Computed values

compound & space group & system & theory & remark & F vacancy migration barrier for 3D diffusion (HSE06) [eV] \\
\hline
pyrite-type NiF$_{2}$ & - & ion: F, by: vacancy, directions: 3 & a search for hops corrected in HSE06 (with a learned potential, which alone relaxed some or all structures) & here with no correction for the supercell's size & 0.45 \\
MnCoPbF$_{6}$ & #149 & ion: F, by: vacancy, directions: 3 & HSE06 (on a learned potential's structures, which DFT didn't relax again where its forces were small, with any size correction from that potential's own relaxations, and in HSE06's lattice) & - & 0.73 \\
NiGe$_{2}$F$_{6}$ & #205 & ion: F, by: vacancy, directions: 3 & a search for hops corrected in HSE06 (with a learned potential, which alone relaxed some or all structures) & here with no correction for the supercell's size & 0.29 \\
VKF$_{6}$ & #148 & ion: F, by: vacancy, directions: 3 & a search for hops corrected in HSE06 (with a learned potential, which alone relaxed some or all structures) & here with no correction for the supercell's size & 0.25 \\
orthorhombic perovskite CoNaF$_{3}$ & - & - & HSE06 (on a learned potential's structures, which DFT didn't relax again where its forces were small, with any size correction from that potential's own relaxations, and in HSE06's lattice) & - & 0.34 \\